## SmCuPb (space group P63mc), electrons
HSE06 results
Seebeck coefficient S at T = 300 K and doping concentration 1e+18 cm⁻³: -13 uV/K
Seebeck coefficient S at T = 300 K and doping concentration 1e+19 cm⁻³: -13 uV/K
Seebeck coefficient S at T = 300 K and doping concentration 1e+20 cm⁻³: -13 uV/K
Seebeck coefficient S at T = 300 K and doping concentration 1e+21 cm⁻³: -14 uV/K

## BaP<sub>8</sub> (space group P-1)
r2SCAN results
average volume per atom: 22.5 Å³ per atom

## InZnGeAs<sub>3</sub> (space group Cm)
r²SCAN + spin-orbit coupling results
remark: The undoped crystal's own electrons and holes change the coefficient by 10 μV/K or more up to 10¹⁹ per cm³ at 300 K, up to 10¹⁹ at 600 K and up to 10²⁰ at 900 K, and the second set's often at heavier doping and lower temperature too. Those values, of which some even have their sign reversed, hang on the gap, and on giving electrons and holes the same relaxation time. r2SCAN usually makes a gap too narrow. HSE06 gives these bands a gap of 0.25 eV
zero-doping Seebeck coefficient at 300 K in the third most conductive principal direction: -136 uV/K
zero-doping Seebeck coefficient at 600 K in the third most conductive principal direction: -136 uV/K
zero-doping Seebeck coefficient at 900 K in the third most conductive principal direction: -89 uV/K

## GeO (space group Pmn2<sub>1</sub>)
r²SCAN+rVV10 and r²SCAN results
average energy of the polar longitudinal-optic modes: 68 meV

## Zn3Al2S6 (space group R3), electrons
HSE06 + spin-orbit coupling results
Seebeck coefficient S at T = 300 K and doping concentration 1e+18 cm⁻³: -312 uV/K
Seebeck coefficient S at T = 300 K and doping concentration 1e+19 cm⁻³: -134 uV/K
Seebeck coefficient S at T = 300 K and doping concentration 1e+20 cm⁻³: -37 uV/K

## CoTa<sub>2</sub> (space group I4/mcm)
r2SCAN results
lattice vibrational free energy at 50 K: 29 meV per atom
lattice vibrational free energy at 100 K: 25 meV per atom
lattice vibrational free energy at 200 K: 5 meV per atom
lattice vibrational free energy at 298 K: -26 meV per atom
lattice vibrational free energy at 600 K: -164 meV per atom
lattice vibrational free energy at 1000 K: -406 meV per atom

## Ir<sub>2</sub>Nb<sub>5</sub>Ti (space group P-4m2)
PBEsol + spin-orbit coupling results
electron–phonon mass-enhancement parameter λ: 0.35
percentage of the electron-phonon coupling constant λ from the three lowest branches: 11 %
superconducting transition temperature: 0.10 K
T<sub>c</sub> (anisotropic): 0.00 K
McMillan superconducting critical temperature: 0.11 K
Allen-Dynes superconducting critical temperature: 0.11 K

## Cd4Te3S (space group Pmn21)
r²SCAN+rVV10 results
per-axis rms displacement of Cd atoms from equilibrium at 0 K: 0.049 Å
per-axis rms displacement of Te atoms from equilibrium at 0 K: 0.043 Å
per-axis rms displacement of S atoms from equilibrium at 0 K: 0.054 Å

## C<sub>2</sub>H<sub>3</sub>N<sub>3</sub>S (space group P2<sub>1</sub>/c)
r²SCAN+rVV10 results
C-projected ⟨ω<sub>ph</sub>⟩: 833 cm⁻¹
H-projected ⟨ω<sub>ph</sub>⟩: 1662 cm⁻¹
N-projected ⟨ω<sub>ph</sub>⟩: 671 cm⁻¹
S-projected ⟨ω<sub>ph</sub>⟩: 299 cm⁻¹

## Bi2Sn4Se7 (space group C2/m)
r²SCAN + spin-orbit coupling results
remark: The undoped crystal's own electrons and holes change the coefficient by 10 μV/K or more up to 10²⁰ per cm³ at 300 K, up to 10²⁰ at 600 K and up to 10²¹ at 900 K, and the second set's often at heavier doping and lower temperature too. Those values, of which some even have their sign reversed, hang on the overlap, and on giving electrons and holes the same relaxation time. r2SCAN can close a real gap. HSE06 gives these bands no gap
thermopower S (undoped, best-conducting direction, 300 K): -70 uV/K
thermopower S (undoped, best-conducting direction, 600 K): -51 uV/K
thermopower S (undoped, best-conducting direction, 900 K): -39 uV/K
thermopower S at 300 K (undoped, direction of second-highest electrical conductivity): -74 uV/K
thermopower S at 600 K (undoped, direction of second-highest electrical conductivity): -88 uV/K
thermopower S at 900 K (undoped, direction of second-highest electrical conductivity): -95 uV/K

## Ba3SrTe4 (space group Cmmm)
r²SCAN+rVV10 results
mean Ba on-site force constant: 62 N/m
mean Sr on-site force constant: 51 N/m
mean Te on-site force constant: 57 N/m

## Cu2Ga2TeS3 (space group C2), at 300 K
r2SCAN results
lattice thermal conductivity: 7.8 W/(m·K)
isotopically pure κ<sub>ph</sub>: 7.9 W/(m·K)
lattice thermal conductivity κ<sub>L</sub> for 100 nm grains: 3.2 W/(m·K)
phonon thermal diffusivity: 4.2 mm²/s
isochoric volumetric heat capacity: 1.85 MJ/(m³ K)
heat-capacity-weighted mean anharmonic linewidth relative to frequency (%): 2.7